compound	space group	method	shear modulus [GPa]	Young's modulus [GPa]	Poisson ratio	density [g/cm³]	hydrostatic bulk modulus [GPa]	universal anisotropy index
Mg2OS	No. 59	r²SCAN	63.9	158	0.24	2.90	98.7	0.60
ScGaO3	No. 185	r²SCAN	92.1	239	0.30	4.97	198	0.25
C14H14MnN10	No. 2	r2SCAN+rVV10	5.0	13.6	0.37	1.65	15.9	2.3
Sn5As4P	No. 139	r²SCAN	43.8	110	0.25	6.59	73.5	0.55